Computed values

rev-vdW-DF2 gives SnWSe<sub>4</sub> (P-6m2) (at the lattice parameters of WSnS<sub>4</sub>) (remark: without LO-TO splitting) a highest optical phonon frequency at Γ of 289 1/cm.